Q: What does r2SCAN give for La2IrAgGa [P2_1/m]?
A: The interband ε2 (3 eV) is 12 and the interband ε2 (5 eV) is 7.3.

Task: estimate the r2SCAN result for ScRuPtIn [F-43m].
Answer: interband ε2 (0.5 eV) 49, interband ε2 (0.75 eV) 47, interband ε2 (1 eV) 43, interband ε2 (1.25 eV) 35, interband ε2 (1.5 eV) 24 and interband ε2 (2 eV) 15

Task: estimate the r2SCAN result for MoNi2Pt2 [C2/m].
Answer: interband ε2 (0.5 eV) 77, interband ε2 (0.75 eV) 60, interband ε2 (1 eV) 57, interband ε2 (1.25 eV) 57, interband ε2 (1.5 eV) 57 and interband ε2 (2 eV) 47

Task: estimate the r2SCAN result for Y3RuZn2 [Cmmm].
Answer: interband ε2 (3 eV) 11 and interband ε2 (5 eV) 8.5

Task: estimate the r2SCAN result for Ag15Al4Sn [P4/mmm].
Answer: interband ε2 (3 eV) 7.4 and interband ε2 (5 eV) 4.4

Q: What does r2SCAN give for Sr2NiPtIn4 [Amm2]?
A: The interband ε2 (3 eV) is 12 and the interband ε2 (5 eV) is 4.5.

Q: What does r2SCAN give for Zr4InSnC2 [P-6m2]?
A: The interband ε2 (0.5 eV) is 29, the interband ε2 (0.75 eV) is 25, the interband ε2 (1 eV) is 35, the interband ε2 (1.25 eV) is 29, the interband ε2 (1.5 eV) is 20 and the interband ε2 (2 eV) is 17.

Task: estimate the r2SCAN result for Ru2Ir3 [C2/c].
Answer: interband ε2 (0.5 eV) 76, interband ε2 (0.75 eV) 48, interband ε2 (1 eV) 36, interband ε2 (1.25 eV) 43, interband ε2 (1.5 eV) 37 and interband ε2 (2 eV) 36